isolated system of one neutral iron atom and one neutral thallium atom, lab energies for Fe on stationary Tl, classical scattering off the repulsive wall of the lowest electronic state found; scalar-relativistic r²SCAN (remark: not checked against measurements); nuclear stopping cross section per target atom at a projectile energy of 127 eV 203 eV Å²; nuclear stopping cross section per target atom at a projectile energy of 382 eV 381 eV Å²; nuclear stopping cross section per target atom at a projectile energy of 1273 eV 705 eV Å²; nuclear stopping cross section per target atom at a projectile energy of 3820 eV 1170 eV Å²
an isolated pair of neutral C and Te atoms, lowest electronic state found, classical scattering by the repulsive part of the potential, C striking Te at rest, by laboratory energy; scalar-relativistic r²SCAN (remark: not checked against measurements); nuclear stopping cross section per target atom at a projectile energy of 109 eV 51.3 eV Å²; nuclear stopping cross section per target atom at a projectile energy of 328 eV 86.3 eV Å²; nuclear stopping cross section per target atom at a projectile energy of 1094 eV 136 eV Å²; nuclear stopping cross section per target atom at a projectile energy of 3282 eV 176 eV Å²
an isolated pair of neutral Ar and La atoms, lowest electronic state found, classical scattering by the repulsive part of the potential, La striking Ar at rest, by laboratory energy; scalar-relativistic r²SCAN (remark: not checked against measurements); nuclear stopping cross section per target atom at a projectile energy of 448 eV 765 eV Å²; nuclear stopping cross section per target atom at a projectile energy of 1343 eV 1350 eV Å²; nuclear stopping cross section per target atom at a projectile energy of 4477 eV 2220 eV Å²; nuclear stopping cross section per target atom at a projectile energy of 13431 eV 3270 eV Å²
isolated system of one neutral hafnium atom and one neutral rhenium atom, lab energies for Re on stationary Hf, classical scattering off the repulsive wall of the lowest electronic state found; scalar-relativistic r²SCAN (remark: not checked against measurements); nuclear stopping cross section per target atom at a projectile energy of 204 eV 502 eV Å²; nuclear stopping cross section per target atom at a projectile energy of 613 eV 1040 eV Å²; nuclear stopping cross section per target atom at a projectile energy of 2043 eV 2140 eV Å²; nuclear stopping cross section per target atom at a projectile energy of 6130 eV 3840 eV Å²
isolated system of one neutral molybdenum atom and one neutral lead atom, lab energies for Pb on stationary Mo, classical scattering off the repulsive wall of the lowest electronic state found; scalar-relativistic r²SCAN (remark: not checked against measurements); nuclear stopping cross section per target atom at a projectile energy of 316 eV 791 eV Å²; nuclear stopping cross section per target atom at a projectile energy of 948 eV 1510 eV Å²; nuclear stopping cross section per target atom at a projectile energy of 3159 eV 2870 eV Å²; nuclear stopping cross section per target atom at a projectile energy of 9478 eV 4800 eV Å²
an isolated pair of neutral Cu and Os atoms, lowest electronic state found, classical scattering by the repulsive part of the potential, Cu striking Os at rest, by laboratory energy; scalar-relativistic r²SCAN (remark: not checked against measurements); nuclear stopping cross section per target atom at a projectile energy of 133 eV 211 eV Å²; nuclear stopping cross section per target atom at a projectile energy of 400 eV 413 eV Å²; nuclear stopping cross section per target atom at a projectile energy of 1334 eV 802 eV Å²; nuclear stopping cross section per target atom at a projectile energy of 4002 eV 1360 eV Å²
isolated system of one neutral silicon atom and one neutral chromium atom, lab energies for Cr on stationary Si, classical scattering off the repulsive wall of the lowest electronic state found; scalar-relativistic r²SCAN (remark: not checked against measurements); nuclear stopping cross section per target atom at a projectile energy of 285 eV 394 eV Å²; nuclear stopping cross section per target atom at a projectile energy of 855 eV 702 eV Å²; nuclear stopping cross section per target atom at a projectile energy of 2851 eV 1070 eV Å²; nuclear stopping cross section per target atom at a projectile energy of 8554 eV 1450 eV Å²
isolated system of one neutral rubidium atom and one neutral tungsten atom, lab energies for W on stationary Rb, classical scattering off the repulsive wall of the lowest electronic state found; scalar-relativistic r²SCAN (remark: not checked against measurements); nuclear stopping cross section per target atom at a projectile energy of 315 eV 697 eV Å²; nuclear stopping cross section per target atom at a projectile energy of 945 eV 1330 eV Å²; nuclear stopping cross section per target atom at a projectile energy of 3151 eV 2490 eV Å²; nuclear stopping cross section per target atom at a projectile energy of 9453 eV 4140 eV Å²